DFT results

Hf2SSe2Te [P3m1, No. 156], +1.5% uniaxial strain along [11-20]; r²SCAN+D3(BJ); lattice constant a 3.775 Å; lattice constant c 12.55 Å; density 7.168 g/cm³; mean distance to the nearest neighbour 2.657 Å; shortest distance from Se to its first shell of neighbours 2.645 Å; longest distance from Se to its first shell of neighbours 2.697 Å
W5Nb3 [I-4m2, No. 119]; r2SCAN meta-GGA; resistivity at 300 K 5.0 μΩ cm